Computed values

With PBEsol, we obtain for CuIrS$_{2}$ in R$\bar{3}$m, no. 166 a formation energy per atom of -0.31 eV atom⁻¹.

Calculations on Ge$_{3}$Ti$_{2}$Zn in Amm2, no. 38 with LDA (remark: doubtful: it includes the strain energy of another functional's geometry) yield a formation energy per atom of -0.45 eV atom⁻¹.

With r²SCAN+SOC, we obtain for As$_{4}$BeSn$_{2}$Zn in I$\bar{4}$, no. 82 (remark: doubtful: it includes the strain energy of another functional's geometry) a formation energy per atom of -0.25 eV atom⁻¹.

Calculations on SSe$_{3}$SnZr in Pm, no. 6 with rev-vdW-DF2 yield a formation energy per atom of -0.88 eV atom⁻¹.

Calculations on At$_{2}$FLa in R3m, no. 160 with LDA (remark: doubtful: it includes the strain energy of another functional's geometry) yield a formation energy per atom of -2.52 eV atom⁻¹.

Calculations on Al$_{2}$CaZn$_{4}$ in I4/mmm, no. 139 with MACE-MPA-0 (machine-learned potential) yield a formation energy per atom of -0.15 eV atom⁻¹.

Calculations on AlCu$_{2}$Ga$_{2}$Sc in Cccm, no. 66 with r2SCAN yield a formation energy per atom of -0.35 eV atom⁻¹.

Calculations on Cd$_{2}$MgSe$_{6}$Zn$_{3}$ in Cm, no. 8 with PBEsol yield a formation energy per atom of -0.71 eV atom⁻¹.

Calculations on Hf$_{5}$N$_{7}$VZr in R3m, no. 160 with GAM (remark: not the ground state; doubtful: it includes the strain energy of another functional's geometry) yield a formation energy per atom of -0.89 eV atom⁻¹.

With MACE-MPA-0 (machine-learned potential), we obtain for BrLaO$_{2}$Sn in Fmm2, no. 42 a formation energy per atom of -2.45 eV atom⁻¹.

Calculations on CaAgCuSi2 in I-4m2 with PET-OMat-S (machine-learned potential) yield a formation energy per atom of -0.31 eV atom⁻¹.

With PBEsol, we obtain for N$_{2}$O$_{6}$SbSr$_{4}$Ta in Amm2, no. 38 a formation energy per atom of -2.28 eV atom⁻¹.

With LDA, we obtain for Ni4TeSSe6 in Cm (remark: doubtful: it includes the strain energy of another functional's geometry) a formation energy per atom of -0.27 eV atom⁻¹.

Calculations on Au$_{2}$Ca$_{7}$Pd$_{2}$ in Imm2, no. 44 with GAM (remark: doubtful: it includes the strain energy of another functional's geometry) yield a formation energy per atom of -0.37 eV atom⁻¹.

Calculations on ordered Hf$_{0.75}$Ti$_{0.25}$WAs$_{2}$ in Cm, no. 8 with PBEsol yield a formation energy per atom of -0.49 eV atom⁻¹.

Calculations on Mg$_{3}$S$_{2}$Se in Immm, no. 71 with WC (remark: doubtful: it includes the strain energy of another functional's geometry) yield a formation energy per atom of -1.43 eV atom⁻¹.

With r2SCAN, we obtain for Cs2KRbTe6 in Cm a formation energy per atom of -0.89 eV atom⁻¹.

Calculations on CoFe$_{3}$Ti$_{12}$ in C2/m, no. 12 with optPBE-vdW (remark: doubtful: it includes the strain energy of another functional's geometry) yield a formation energy per atom of -0.20 eV atom⁻¹.

With PBEsol, we obtain for BiRhS in P2$_{1}$3, no. 198 a formation energy per atom of -0.47 eV atom⁻¹.

With SOGGA, we obtain for U3Fe2PtGa3 in P-6 a formation energy per atom of -0.31 eV atom⁻¹.

With PET-OMAD-S (machine-learned potential), we obtain for KHS (potassium sulfhydrate) in Pmc2$_{1}$, no. 26 a formation energy per atom of -0.75 eV atom⁻¹. As measured, KHS (R-3m) has a formation enthalpy of -265.1 kJ/mol (298 K).

With SevenNet-0+D3(BJ) (machine-learned potential), we obtain for Li2ZrO3 in Cmmm a formation energy per atom of -2.79 eV atom⁻¹. Measurements on Li2ZrO3 (C2/c) find a formation enthalpy of -1760.2 kJ/mol (298.15 K).

With HSE06, we obtain for Cs$_{2}$Sb in Pnma, no. 62 (remark: doubtful: it includes the strain energy of another functional's geometry) a formation energy per atom of -0.47 eV atom⁻¹.

With PBEsol, we obtain for In$_{2}$Sn$_{7}$ in P$\bar{3}$1m, no. 162 a formation energy per atom of -0.01 eV atom⁻¹.